Computed values

We ran r2SCAN on BaAl2Si2O8 (space group C2/c, #15) and found that its one-dimensional r.m.s. amplitude of vibration of barium atoms at 298 K is 0.102 Å, its one-dimensional r.m.s. amplitude of vibration of aluminum atoms at 298 K is 0.076 Å, its one-dimensional r.m.s. amplitude of vibration of silicon atoms at 298 K is 0.075 Å and its one-dimensional r.m.s. amplitude of vibration of oxygen atoms at 298 K is 0.105 Å.
We ran r2SCAN on Np2Se5 (space group P4_2/nmc, #137) and found that its one-dimensional r.m.s. amplitude of vibration of neptunium atoms at 298 K is 0.090 Å and its one-dimensional r.m.s. amplitude of vibration of selenium atoms at 298 K is 0.094 Å.